Calculations on wurtzite magnesium selenide (P63mc) with HSE06@PBE yield a computed energy band gap of 3.4 eV. In the lab, MgSe (zincblende, F-43m) shows a band gap of 4.0 eV.
Calculations on β-trisilicon tetranitride (P63/m) (under uniaxial strain of -2.4% in the [1-100] direction) with GGA-PBEsol yield an effective mass of electrons of 0.50 m0. As measured, Si3N4 (amorphous) has an electron mass of 0.5 m_e (film, approximate value).
Calculations on Al2 As1 P1 (R3m) with DFT-LDA yield a C13 of 41.42 GPa, a C33 of 160.9 GPa, a C44 of 40.42 GPa, a Poisson's ratio from the Hill-averaged bulk and shear moduli of 0.262, a Vickers hardness (empirical model) of 6.933 GPa and a longitudinal sound speed in the polycrystalline material of 6.735 km/s.
Calculations on GeSi5N8 (Pm) with PET-MAD-S 1.6 (machine-learned potential) (remark: without LO-TO splitting) yield a highest phonon wavenumber at q = 0 (without LO–TO splitting) of 1038 cm⁻¹.